Simulation summary

## Sc2Pt(101) slab (Pnma)
DFT (r2SCAN) results
surface energy: 1.48 J/m2

## K2NiF4-type Ba2ZrO4(001) slab
DFT (r2SCAN) results
surface energy: 0.60 J/m2

## CF4 (C2/c), (20-1) surface
r2SCAN+D4 results
surface energy: 0.07 J/m2

## MgCl6(010) slab (P-1)
DFT (r2SCAN) results
surface energy: 0.03 J/m2